Simulation summary

DFT (PBEsol) gives Ga$_4$PAs$_3$ (space group Amm2) a S-wave velocity of the polycrystalline material of 3.004 km/s and a θ$_D$^el of 354.0 K.
DFT (PBEsol) predicts that PtNi6Cu (space group P4/mmm) has a S-wave velocity of the polycrystalline material of 2.938 km/s and a θ$_D$^el of 438.2 K.